Computed values

aqueous conversion of [Fe(CN)2(H2O)4]⁺ (octahedral, doublet, ligand bound by 2 C) to [Fe(CN)2(H2O)4]⁺ (octahedral, sextet, ligand bound by 2 C), ligand, in any protonation state: cyanide / ωB97M-V/SMD//B3LYP-D4 with no outer waters (remark: not checked against measurements) / change in standard Gibbs free energy at 25 °C -9.0 kJ mol⁻¹
nitrogen in-diffusion at Ru(10-11), the most weakly bound atom of an adsorbed layer of 4.5 N atoms/nm² (3 per cell), with the others left on the surface, from its most stable site on the surface to that up to 2.15 Å deep / r2SCAN+rVV10 + harmonic transition-state theory on rescaled rev-vdW-DF2 geometries and vibrations (remark: not checked against measurements) / common logarithm of the first-order rate constant (s⁻¹) at 200 °C -6.5 / common logarithm of the first-order rate constant (s⁻¹) at 300 °C -3.1 / common logarithm of the first-order rate constant (s⁻¹) at 400 °C -0.7
polar orthorhombic (Pca21) Hf0.5Zr0.5O2 with Sc on 3.12% of the cation sites and H on 1.56% of the anion sites, stress-free, one quasi-random Zr16Hf15ScO63H cell, uniform polarization reversal with oxygen crossing the cation planes, through Pbcm / r2SCAN+rVV10 (remark: not checked against measurements) / energy barrier to polarisation reversal, ΔEb 143.8 meV per formula unit / energy of the switched state referenced to the as-built state, dopants staying on the same sites 0.7 meV per formula unit / spontaneous polarization Ps (half the switched charge along c) 66.8 μC/cm²
amorphous oxide with a metal composition of In:Ga:Zn = 4:2:3, O atom (neighbours In at 2.06 Å (which has 5 O), In at 2.15 Å (6 O), In at 2.25 Å (5 O)), defect-free, quenched sample 6, 1 eV broadening, energy scale calibrated to ZnO's measured peak / LAK with a full core hole on r2SCAN geometries (remark: such values missed their lab check; a learned potential made the glass) / oxygen K-edge absorption peak energy (5th of 5 peaks) 547.3 eV
2×1-reconstructed Si(001), otherwise H-terminated, reaction SiCl3* + H* → SiCl2* + HCl(g) (elimination from an adsorbed fragment; the group's Cl leaves with the other site's H) at neighbouring atoms of two dimers in one row (Si-SiCl3 and Si-H), 2.36 nm² cell / r2SCAN+rVV10 (remark: not checked against measurements; a lower path may exist; the path ends above the lowest product, and the step's own rise may be far lower; the path's product lies well above the lowest) / ΔE‡_overall, largest rise from any state to a subsequent one, desorption step included 3.47 eV
α-Al2O3, Tc-on-Al substitution, in its lowest form at each charge / HSE06 (remark: the supercell may bias an open shell's anisotropy; not checked against measurements) / thermodynamic transition level ε(+1/0) relative to the valence band maximum at a hydrostatic volumetric strain of -1.5% 3.981 eV / thermodynamic transition level ε(+1/0) relative to the valence band maximum at a hydrostatic volumetric strain of +1.5% 3.952 eV / CTL (+1/0) referenced to the valence band edge, -2% in-plane biaxial strain on (001) 3.926 eV / CTL (+1/0) referenced to the valence band edge, +2% in-plane biaxial strain on (001) 3.774 eV / CTL (+1/0) from the valence band edge at -1% strain, [100] uniaxial loading, most favourable orientation 3.949 eV / CTL (+1/0) from the valence band edge at +1% strain, [100] uniaxial loading, most favourable orientation 3.925 eV
orthorhombic ZrSi2 (Cmcm, orthorhombic), Al impurity, rich limits set by the pure elements or spontaneous vacancies, ignoring other compounds / optB86b-vdW on r2SCAN geometries (remark: not checked against measurements) / activation energy for interstitial diffusion at equilibrium under Zr-rich conditions, referenced to the most stable site 5.05 eV / activation energy for interstitial diffusion at equilibrium under Si-rich conditions, referenced to the most stable site 4.05 eV
rock salt MgO, defect pair of a B-on-Mg substitution and a Ga-on-Mg substitution, charge +1, spin 1/2, about Cs symmetry, nucleus: O with 1 Ga at 1.96 Å and 4 Mg at 1.99 to 2.12 Å, 2.76 Å from the atom with the most spin, mean of 2 alike / r2SCAN on HSE06 geometries (remark: this charge is never the stable one; in a test radical the isotropic part was over 25% off the all-electron value) / isotropic hyperfine interaction with the oxygen-17 nucleus -48.8 MHz / anisotropic part b of the ¹⁷O hyperfine interaction (A∥ = a_iso + 2b) -4.82 MHz